First-principles data

Compound, Symmetry, Case, Method, Remark, Electron affinity [eV]
Cs₃RbNa₂As₂, "P3m1, #156", "(112̄0)-oriented surface, 13.5 Å film", WC, -, 1.54
MgLuAlO₄, "R3m, #160", "(112̄0)-oriented surface, 6.7 Å film", BEEF-vdW, -, 2.61
Bi₃AsSe₃, "P2₁/m, #11", "(010)-oriented surface, 10.5 Å film", optB86b-vdW, -, 4.64
TaN, "I4₁md, #109", "(110)-oriented surface, 13.3 Å film", DFT-PBEsol, -, 2.81
HfZrS₂Te₂, "P2/m, #10", "freestanding sheet, 1 layer", HISS+SOC, -, 5.00
pyrite-type SnN₂, -, "(001)-oriented surface, 10.2 Å film", DFT-HSE06, -, 3.34
ScAlTa₂O₈, "Cmmm, #65", "(100)-oriented surface, 9.7 Å film", DFT-r2SCAN, -, 5.88
CaSnN2, R-3m, "(10-10) surface, 9.5 Å film", DFT-r2SCAN, -, 4.73
Sb₄Se₃Te₃, "Cm, #8", "freestanding sheet, 2 layers", r2SCAN+rVV10, doubtful, 4.72
GaSF, -, freestanding sheet, r2SCAN+D4, doubtful, 3.24
CaFAt, "P4/nmm, #129", "freestanding sheet, 1 layer", rVV10, -, 2.78
RbMgSb, "P4/nmm, #129", "(100)-oriented surface, 21.8 Å film", DFT (LDA), -, 2.73
In3P2Sb, Cmc21, "(110) surface, 12.7 Å film", DFT (LDA), -, 4.35
SrLaAuGe, "F4̄3m, #216", "(110)-oriented surface, 5.3 Å film", DFT-HSE06, -, 2.45
Rb₂MgHF₃, -, "(100)-oriented slab, about 10 Å thick ({100} on the underlying tetragonal axes)", DFT-HSE06, -, 0.65
WSTe, -, "neutral vacant Te site (Va_Te) in a sheet, 48-atom cell", EV93, doubtful, 4.39
ScGeTaO6, P42nm, "(100) surface, 4.6 Å film", r2SCAN+D3(BJ), -, 3.89
Mn₂Ag₂AlS₆, "C2/m, #12", "(110)-oriented surface, 9.7 Å film", HSEsol, doubtful, 5.55
InGaSe₃, "P2₁/m, #11", "freestanding sheet, 3 layers", rVV10, doubtful, 4.56
Lu₂Te₃, "Fddd, #70", "(100)-oriented surface, 8.4 Å film", DFT-r2SCAN, -, 3.93
Ga₄TeSeS₂, -, freestanding sheet, DFT (LDA), doubtful, 4.15
Al2BPAs2, P3m1, "(11-20) surface, 9.4 Å film", DFT-HSE06, -, 4.28
ZrSn2S2Se4, C2/m, "sheet, 1 layer", HISS, -, 5.43
ScOCl, -, "Te substituting for Cl in a sheet, 1 in 8", mTASK, doubtful, 4.91